DFT results

Crystal & Symmetry & System & Functional & Result \\
\hline
Zr$_{2}$Hf & P6/mmm & (0001)-plane biaxial strain: -1% & AM05 & frequency of the lowest Γ-point optical mode (negative values denote imaginary frequencies) 85.60 cm⁻¹ \\
Zn$_{3}$MgSe$_{4}$ & R3m & - & vdW-DF-cx+U & average volume per atom 23 A^3/atom \\